First-principles data

compound; symmetry; functional; result
Na₂Ti₂Bi₂O; I4/mmm, tetragonal; r2SCAN meta-GGA; "number of 2p electrons per oxygen atom in filled states 5.0; centroid of the occupied O 2p PDOS (E_F = 0) -5.97 eV"
Rb2KCrH6; Fm-3m; r2SCAN meta-GGA; "number of 4p electrons per rubidium atom in filled states 6.0; mean energy of the filled rubidium 4p states measured from the valence band edge -10.39 eV; number of 3p electrons per potassium atom in filled states 6.0; mean energy of the filled potassium 3p states measured from the valence band edge -13.44 eV; number of 3d electrons per chromium atom in filled states 4.8; mean energy of the filled chromium 3d states measured from the valence band edge -0.59 eV"
Gd₂WO₆; C2/c, monoclinic; r2SCAN meta-GGA; "number of 5d electrons per gadolinium atom in filled states 1.1; mean energy of the filled gadolinium 5d states measured from the valence band edge -2.99 eV; number of 4f electrons per gadolinium atom in filled states 7.1; mean energy of the filled gadolinium 4f states measured from the valence band edge -2.47 eV; number of 5d electrons per tungsten atom in filled states 3.1; mean energy of the filled tungsten 5d states measured from the valence band edge -4.94 eV"
C₄H₈N₁₀O₆; P-1, triclinic; r2SCAN+rVV10; "number of 2p electrons per nitrogen atom in filled states 3.0; mean energy of the filled nitrogen 2p states measured from the valence band edge -5.50 eV"